Simulation summary

Q: What does PBEsol give for the (11$\bar{2}$0) face of ordered Sn$_{0.5}$Si$_{0.5}$C (No. 160) (6.6 Å film)?
A: The computed lowest direct band-gap energy E$_{dir}$ is 0.617 eV.

Task: estimate the r2SCAN result for Hf3CN2 (P-3m1).
Answer: electronic DOS in a window of about ±0.4 eV centered on the Fermi energy 0.240 states/eV per atom

Q: What does LDA give for SnGe$_2$ (No. 12)?
A: The volume is 25 Å^3/atom.

Task: estimate the LDA result for an I dopant on a S site (site 3 of 4) in a sheet of Mo$_3$S$_4$Se$_2$ (1 in 12).
Answer: M$_{tot}$ per cell 1 Bohr magnetons and maximum spin magnetic moment on a single atom 0.445 Bohr magnetons

Task: estimate the PBE result for L12 Ni$_3$Mn.
Answer: a 3.564 Å
In experiments on it, a = 3.59 Å (L1_2).

Q: What does r2SCAN+D3(BJ) give for SnWS$_4$ (No. 74)?
A: The electronic DOS in a window of about ±0.4 eV centered on the Fermi energy is 0.363 states/eV per atom.

Q: What does LDA give for the neutral N vacancy (site 2 of 4) in Sc$_4$InYN$_6$ (No. 65) (24-atom cell)?
A: The computed highest occupied to lowest unoccupied eigenvalue gap is 0.000 eV.

Q: What does LDA give for the (100) face of Al$_5$In$_2$ (No. 12) (13.4 Å film)?
A: The specific surface energy is 0.9 J/m^2.

Q: What does PBE+D3(BJ) give for a 2D form of ordered PtS$_{0.5}$Te$_{0.5}$ (No. 160) (3 layers)?
A: The cleavage energy is 1.0 J/m^2.

Task: estimate the PET-OMat-S+D3(BJ) (machine-learned potential) result for BiSb$_5$Se$_3$Te$_6$ (No. 8).
Answer: volume 30 Å^3/atom

Task: estimate the PBEsol result for Cu$_4$Ag$_2$NiCo (No. 129).
Answer: total magnetic moment per atom 0.2 μB/atom

Q: What does PBEsol give for the (10$\bar{1}$0) face of GaAl$_5$N$_6$ (No. 157) (4.7 Å film)?
A: The ionization potential is 5.5 eV.